r²SCAN+rVV10 predicts that the 237Np Mössbauer spectrum of NpI2Cl5 (P-1) has a mean isomer shift against NpAl2 of -5 mm/s.
r2SCAN predicts that the 237Np Mössbauer spectrum of TlNpWO6 (Cm) has a mean isomer shift against NpAl2 of -36 mm/s.
r2SCAN gives the Mössbauer hyperfine parameters of 237Np in orthorhombic BaF11Np2 (Ima2, orthorhombic) a mean isomer shift against NpAl2 of -22 mm/s.
r2SCAN gives the Mössbauer hyperfine parameters of 237Np in triclinic Np3O12Tl2Zn (P-1, triclinic) a mean isomer shift against NpAl2 of -71 mm/s.
r2SCAN predicts that the Mössbauer hyperfine parameters of 237Np in triclinic FrNp3O9 (P-1, triclinic) has a mean isomer shift against NpAl2 of -51 mm/s.
r2SCAN gives the Mössbauer hyperfine parameters of 237Np in hexagonal NpPt3 (P6_3/mmc, hexagonal) a mean isomer shift against NpAl2 of -21 mm/s.
r2SCAN predicts that the 237Np Mössbauer spectrum of K3NiNp2O9 (P3m1) has a mean isomer shift against NpAl2 of -67 mm/s.
r²SCAN+rVV10 gives the Mössbauer hyperfine parameters of 237Np in triclinic K2LiNp3S8 (P1, triclinic) a mean isomer shift against NpAl2 of -9 mm/s.
r2SCAN predicts that the 237Np Mössbauer spectrum of NpH3 (Cmc21) has a mean isomer shift against NpAl2 of 17 mm/s.
r2SCAN gives the Mössbauer hyperfine parameters of 237Np in triclinic La2Np2O9 (P-1, triclinic) a mean isomer shift against NpAl2 of -59 mm/s.